Computed values

gaseous Rh(OMe)2⁻, triplet, rearranged, anion of: dimethoxorhodium by ωB97X-D3(BJ) → Rh-O distance (min.) 1.962 Å